Task: estimate the GLLB-SC result for SrSbS4 (P-1) (+3% biaxial strain in the (001) plane).
Answer: calculated band gap E_g 2.10 eV

Task: estimate the optPBE-vdW result for PbSn2S3 (P-3m1).
Answer: calculated band gap E_g 0.00 eV

Q: What does TPSSh give for MgHg3STe3 (R3m)?
A: The calculated band gap E_g is 0.00 eV.

Task: estimate the r2SCAN+rVV10 result for Hf3Zr3PtPd (R3).
Answer: calculated band gap E_g 0.00 eV

Q: What does HSE06 hybrid DFT give for MgCdZn4Te6 (magnesium cadmium zinc telluride) (P3m1)?
A: The calculated band gap E_g is 1.85 eV.

Task: estimate the r2SCAN meta-GGA result for CsRbLa2O4 (P-6m2).
Answer: calculated band gap E_g 3.51 eV

Task: estimate the MS-B86bl result for Ni5Au3 (Cmmm).
Answer: calculated band gap E_g 0.00 eV

Q: What does DFT-LDA give for ZrNi2Si2 (I4/mmm) (+2.25% shear strain between [100] and [001])?
A: The calculated band gap E_g is 0.00 eV.